Simulation summary

| Crystal | Case | Theory | Remark | E$_{CBM}$ - E(0/-1) [eV] | E$_{CBM}$ - E(-1/-2) [eV] | E(0/-1) - E$_{VBM}$ [eV] | E(-1/-2) - E$_{VBM}$ [eV] |
|---|---|---|---|---|---|---|---|
| O interstitial in amorphous In-Ga-Zn-O (In:Ga:Zn = 3:1:2) | site whose relaxed q = 0 state is a peroxy group, bonds in Å: first O to Ga 1.86 and In 2.27, second O to Zn 2.02 and In 2.32 | HSE | a learned potential made the glass; not checked against measurements, and a related check on crystals missed; a single hole may be bound too weakly; one site in one model | 0.02 | 0.96 | 2.29 | 1.35 |